Simulation summary

Q: What does RPBE + harmonic transition-state theory on rescaled r²SCAN geometries and vibrations give for interstitial oxygen diffusion in CoSi<sub>2</sub> (cobalt disilicide) (space group Fm-3m) (under 1 bar each of H2O and H2, as if the solution stayed dilute and no compound formed) (remark: not checked against measurements; one saddle of the network is mostly a move of host atoms, with an assumed prefactor; one hop wasn't confirmed by a DFT saddle, so a barrier may be higher)?
A: The log10 permeability in atoms/(m·s) at 100 °C is -14.0, the log10 permeability in atoms/(m·s) at 400 °C is 1.6 and the log10 permeability in atoms/(m·s) at 800 °C is 9.0.

Q: What does r²SCAN + harmonic transition-state theory give for interstitial fluorine diffusion in TiB<sub>2</sub> (titanium diboride) (space group P6/mmm) (in the fastest direction, within the (001) plane, under 1 bar of F2, as if the solution stayed dilute and no compound formed) (remark: not checked against measurements)?
A: The log10 permeability in atoms/(m·s) at 100 °C is -49.1, the log10 permeability in atoms/(m·s) at 400 °C is -19.2 and the log10 permeability in atoms/(m·s) at 800 °C is -5.3.

Q: What does RPBE + harmonic transition-state theory on rescaled r²SCAN geometries and vibrations give for interstitial boron diffusion in MoSi<sub>2</sub> (moly disilicide) (space group I4/mmm) (in the fastest direction, along [001], under 1 bar each of B2H6 and H2, as if the solution stayed dilute and no compound formed) (remark: not checked against measurements)?
A: The log10 permeability in atoms/(m·s) at 100 °C is -26.6, the log10 permeability in atoms/(m·s) at 400 °C is -2.4 and the log10 permeability in atoms/(m·s) at 800 °C is 9.0.

Task: estimate the r²SCAN + harmonic transition-state theory result for He migration by the interstitial mechanism in ZrN (space group Fm-3m) (under 1 bar of He, as if the solution stayed dilute and no compound formed) (remark: not checked against measurements).
Answer: log10 permeability in atoms/(m·s) at 100 °C -52.9, log10 permeability in atoms/(m·s) at 400 °C -22.1 and log10 permeability in atoms/(m·s) at 800 °C -7.9

Q: What does RPBE + harmonic transition-state theory on rescaled r²SCAN geometries and vibrations give for F migration by the interstitial mechanism in WSi2 (space group I4/mmm) (in the fastest direction, within the (001) plane, under 1 bar each of HF and H2, as if the solution stayed dilute and no compound formed) (remark: not checked against measurements)?
A: The log10 permeability in atoms/(m·s) at 100 °C is -64.6, the log10 permeability in atoms/(m·s) at 400 °C is -27.9 and the log10 permeability in atoms/(m·s) at 800 °C is -10.8.

Task: estimate the PBEsol + harmonic transition-state theory on rescaled r²SCAN geometries and vibrations result for interstitial bromine diffusion in RuAl (ruthenium monoaluminide) (space group Pm-3m) (under 1 bar of Br2, as if the solution stayed dilute and no compound formed) (remark: not checked against measurements; the small cell strains the interstitial, raising its energy; the small cell strains the saddle, raising its energy).
Answer: log10 permeability in atoms/(m·s) at 100 °C -85.2, log10 permeability in atoms/(m·s) at 400 °C -39.3 and log10 permeability in atoms/(m·s) at 800 °C -17.9

Q: What does r²SCAN + harmonic transition-state theory give for interstitial fluorine diffusion in Nb<sub>2</sub>N (niobium subnitride) (space group P-31m) (in the fastest direction, within the (001) plane, under 1 bar each of HF and H2, as if the solution stayed dilute and no compound formed) (remark: not checked against measurements; one hop wasn't confirmed by a DFT saddle, so a barrier may be higher)?
A: The log10 permeability in atoms/(m·s) at 100 °C is -17.4, the log10 permeability in atoms/(m·s) at 400 °C is -2.0 and the log10 permeability in atoms/(m·s) at 800 °C is 5.2.

Q: What does r²SCAN+rVV10 + harmonic transition-state theory on rescaled r²SCAN geometries and vibrations give for interstitial hydrogen diffusion in Ti<sub>5</sub>Si<sub>3</sub> (pentatitanium trisilicide) (space group P6<sub>3</sub>/mcm) (no tunneling, in the fastest direction, along [001], under 1 bar of H2, as if the solution stayed dilute and no compound formed) (remark: not checked against measurements; beyond the dilute limit, so only a formal value)?
A: The log10 permeability in atoms/(m·s) at 100 °C is 21.7, the log10 permeability in atoms/(m·s) at 400 °C is 20.2 and the log10 permeability in atoms/(m·s) at 800 °C is 19.6.